Formula, System, Functional, Remark, Result
TaF4–F bond-breaking step TaF5* → TaF4* + F* on Al-terminated Al3Ta(110) with 7.2 CH3 nm⁻² preadsorbed, supercell area of 1.4 nm², harmonic transition-state theory on optB88-vdW//rev-vdW-DF2, "the same calculation in rev-vdW-DF2 missed its lab check on clean surfaces' barriers; an adsorbed state may be short-lived; the layer has a lower arrangement that the search missed; the saddle has no imaginary mode on a rigid slab; the layer rearranges into a lower form than its reference; may be too fast, as any rise to the separated fragments isn't counted", log10 k_fwd (s⁻¹) at 200 °C 9.4; log10 k_fwd (s⁻¹) at 300 °C 10.0; log10 k_fwd (s⁻¹) at 400 °C 10.4
the reaction Si3H8* → SiH3SiH2* + SiH3* on Si-terminated NiSi2(111) precovered with 5.2 CH2CHCH2 per nm², 1.15 nm² cell, harmonic transition-state theory on r2SCAN+rVV10//rev-vdW-DF2, "the same calculation in rev-vdW-DF2 missed its lab check on clean surfaces' barriers; the surface itself rearranges; the layer has a lower arrangement that the search missed; the search may have missed a lower arrangement of the layer; no saddle, and the path may rise further", log10 k_fwd (s⁻¹) at 200 °C -15.6; log10 k_fwd (s⁻¹) at 300 °C -10.3; log10 k_fwd (s⁻¹) at 400 °C -6.6
reaction Hf(HN(CH3)2)(N(CH3)2)3N* → Hf(N(CH3)2)3N* + HN(CH3)2* on Hf/N-terminated HfN(100), -, harmonic transition-state theory on rev-vdW-DF2, "this method missed its lab check on barriers; only an estimate, as no saddle converged", "log10 k_fwd (s⁻¹) at 200 °C 5.1; log10 k_fwd (s⁻¹) at 300 °C 6.8; log10 k_fwd (s⁻¹) at 400 °C 8.1; log10 kb (s⁻¹ per site, unit coverages) at 300 °C 2.3"
the reaction cyclo[C(CH3)(SiCl)CHCHCHCH]* → cyclo[C(CH3)(Si)CHCHCHCH]* + Cl* on Si-terminated ZrSi2(021) (axes c < a < b), -, harmonic transition-state theory on RPBE//rev-vdW-DF2, -, "log10 k_fwd (s⁻¹) at 200 °C 12.2; log10 k_fwd (s⁻¹) at 300 °C 12.5; log10 k_fwd (s⁻¹) at 400 °C 12.7; log10 kb (s⁻¹ per site, unit coverages) at 300 °C 1.8"